Task: estimate the r2SCAN+rVV10 result for Rb3CeAc2S6 [C2/m].
Answer: avg. Bader charge (Rb) 0.80 e, avg. Bader charge (Ce) 1.90 e, avg. Bader charge (Ac) 2.06 e and avg. Bader charge (S) -1.40 e

Q: What does r2SCAN+rVV10 give for Y2CClF [P3m1]?
A: The avg. Bader charge (Y) is 1.97 e, the avg. Bader charge (C) is -2.29 e, the avg. Bader charge (Cl) is -0.79 e and the avg. Bader charge (F) is -0.85 e.

Task: estimate the r2SCAN meta-GGA result for MgIr2Ge [P4/mmm].
Answer: avg. Bader charge (Mg) 1.64 e, avg. Bader charge (Ir) -1.08 e and avg. Bader charge (Ge) 0.51 e

Task: estimate the r2SCAN meta-GGA result for Pd14AuIn [Amm2].
Answer: avg. Bader charge (Pd) -0.05 e, avg. Bader charge (Au) -0.27 e and avg. Bader charge (In) 0.92 e

Q: What does r2SCAN meta-GGA give for V4Fe3Ru [P4/mmm]?
A: The avg. Bader charge (V) is 0.88 e, the avg. Bader charge (Fe) is -0.67 e and the avg. Bader charge (Ru) is -1.50 e.

Task: estimate the r2SCAN meta-GGA result for Ti4MoIr5 [P4/mmm].
Answer: avg. Bader charge (Ti) 1.53 e, avg. Bader charge (Mo) 0.89 e and avg. Bader charge (Ir) -1.40 e

Task: estimate the r2SCAN meta-GGA result for Y2MgAu3Al4 [P-4m2].
Answer: avg. Bader charge (Y) 1.72 e, avg. Bader charge (Mg) 1.51 e, avg. Bader charge (Au) -3.07 e and avg. Bader charge (Al) 1.07 e

Q: What does r2SCAN+rVV10 give for KTl2InBr4 [P2/m]?
A: The avg. Bader charge (K) is 0.84 e, the avg. Bader charge (Tl) is 0.67 e, the avg. Bader charge (In) is 0.72 e and the avg. Bader charge (Br) is -0.72 e.